Computed values

With r2SCAN+U, we obtain for BaFe2O7B2 in R32, no. 155 a density ρ of 3.26 g/cm³. With r2SCAN+rVV10, we obtain for PdK2I2Br2 in Pmm2, no. 25 a mean atoms-in-molecules (AIM) charge on K of 0.84 e, a mean atoms-in-molecules (AIM) charge on Pd of 0.29 e, a mean atoms-in-molecules (AIM) charge on I of -0.40 e and a mean atoms-in-molecules (AIM) charge on Br of -0.58 e.